Calculated properties

* α-quartz SiO2 [P3221], C on Si's site next to a vacancy of O, net spin 0 μB at charge -2 and 1 μB at charge -3, in a metastable form at charge -2: r2SCAN meta-GGA (remark: it has rearranged away from the named sites; an unsure charge correction; one vibration describes it poorly; from an extrapolated curve; such values missed their lab check) HR factor, q = -3, starting at the q = -2 geometry 160
* dissociation of SiH3Cl* into SiH3* and Cl* on the Si-terminated Mo3Si(110) surface precovered with 8.9 Si atoms/nm², slab area 1.35 × 10⁻¹⁴ cm² per cell: harmonic transition-state theory on RPBE//rev-vdW-DF2 base-10 logarithm of the per-site reverse rate constant in s⁻¹ at 300 °C and unit coverages -1.0, log10 of the reactive sticking coefficient at 300 °C -10.6
* adsorbed SiF2I2 on ZrSi2(021) (axes c < a < b) with Si termination: r2SCAN+rVV10//rev-vdW-DF2 (remark: the same calculation in rev-vdW-DF2 missed its lab check; some starts fell apart, so it may be short-lived) adsorption energy, with more negative values meaning stronger binding -0.55 eV, formation energy referenced to gas-phase HF, SiH4, HI and H2 -4.54 eV
* Al(N(CH3)2)2F(ad) → Al(N(CH3)2)2(ad) + F(ad) on Ni2Al3(10-11) (Al-terminated): harmonic transition-state theory on RPBE//rev-vdW-DF2 decadic logarithm of the forward rate coefficient in s⁻¹ at 200 °C -0.1, decadic logarithm of the forward rate coefficient in s⁻¹ at 300 °C 2.2, decadic logarithm of the forward rate coefficient in s⁻¹ at 400 °C 3.7, base-10 logarithm of the per-site reverse rate constant in s⁻¹ at 300 °C and unit coverages 5.9, log10 of the reactive sticking coefficient at 300 °C -1.5
* P42/nmc Hf0.5Zr0.5O2 containing 6.25 cation% Gd, 3.12 cation% Ge and compensating vacancies on 1.56% of O sites, unstressed, disorder represented by a single Zr15Hf14Gd2GeO63 quasirandom cell: DFT (PBEsol) (remark: the same calculation in r2SCAN+rVV10 missed its lab check) orientationally averaged static dielectric constant, clamped cell 37.6, ε_min^S (static, smallest principal value) 22.4, intermediate principal low-frequency dielectric constant at constant strain, ionic plus electronic 42.6, maximum principal value of the clamped static dielectric tensor (constant strain) 47.9
* pseudomorphic Ge on Si(001), Ge atom (bonded to 2 Si at 2.41 to 2.57 Å and 2 Ge at 2.44 Å; 4.2 Å from the defect's centre; 0.6 Å into the Ge from the interface) at interstitial H (charge -1; 1.9 Å into the Si from the interface) in a stack: r2SCAN ΔSCF on HSE06 geometries (remark: atoms' shifts narrowly missed their lab check; one small model of the interface) Ge 2p binding energy shift with respect to the average in the interior of defect-free germanium -0.63 eV
* the reaction cod* → cyclo[CH2CH2CHCHCH2CHCHCH]* + H* on Al/Cu-terminated θ-CuAl2(101), cod: 1,5-cyclooctadiene: harmonic transition-state theory on RPBE//rev-vdW-DF2 (remark: the reactant is unbound in this method, so this means little) decadic logarithm of the forward rate coefficient in s⁻¹ at 200 °C 1.7, decadic logarithm of the forward rate coefficient in s⁻¹ at 300 °C 3.5, decadic logarithm of the forward rate coefficient in s⁻¹ at 400 °C 4.8
* amorphous In-Zn oxide (In:Zn = 2:1), O atom (neighbours In at 2.16 Å (which has 6 O), In at 2.19 Å (6 O), In at 2.20 Å (6 O), In at 2.39 Å (5 O)), defect-free, quenched sample 5, 1 eV broadening, energy scale calibrated to ZnO's measured peak: LAK with a full core hole on r2SCAN geometries (remark: such values missed their lab check; a learned potential made the glass) X-ray absorption onset E_onset at the O K edge (0.25 Mb criterion) 531.02 eV, center of gravity of the O K-edge absorption from 528 to 548 eV 538.15 eV, energy of the 1st of 3 peaks in the oxygen K-edge X-ray absorption spectrum 532.6 eV, photon energy of O K-edge absorption peak 2 of 3 537.3 eV, O K-edge XAS peak energy E_peak (3rd of 3) 541.9 eV
* TiAlN2 [I41/amd], Cl trapped at a vacancy of Al, Cl next to 6 N and 3 Ti and 1 Al, one Ti atom moved from its own site to a site of Al: RPBE on rescaled r2SCAN geometries (remark: not checked against measurements; the small cell strains the interstitial, raising its energy; the lone vacancy reconstructs, with one Ti atom moved from its own site to a site of Al) binding energy of interstitial chlorine to the vacancy excluding ZPE (positive for attraction) 1.34 eV, trapping energy of interstitial chlorine at the vacancy (positive if trapping is favourable, including r2SCAN zero-point energy) 1.33 eV
* dissociation of CH4* into CH3* and H* on the Si-terminated NbSi2(10-12) surface precovered with 15.6 Si atoms/nm², slab area 1.53 × 10⁻¹⁴ cm² per cell: harmonic transition-state theory on RPBE//rev-vdW-DF2 (remark: the layer has a lower arrangement that the search missed; the layer is metastable; may be too fast, as any rise to the separated fragments isn't counted) log10 of the reactive sticking coefficient at 300 °C -19.6
* reaction Ir(CH2CHCHCH2)Cp(g) + 10 H2O(g) → Ir(s) + CH2CHCHCH2(g) + 5 CO2(g) + 25/2 H2(g): rev-vdW-DF2 (remark: this method missed its lab check, putting depositions too far uphill) electronic reaction energy ΔEr 3.28 eV, ΔrG at 200 °C, pi = 1 bar for every gas -2.85 eV, ΔrG at 300 °C, pi = 1 bar for every gas -3.68 eV, ΔrG at 400 °C, pi = 1 bar for every gas -4.53 eV
* gaseous Si(nBu)Cl3, name: butyltrichlorosilane: binary-encounter-Bethe (BEB) theory on G0W0 levels//ωB97X-D3(BJ) (remark: not checked against measurements) peak position of the electron-impact ionization cross section 70 eV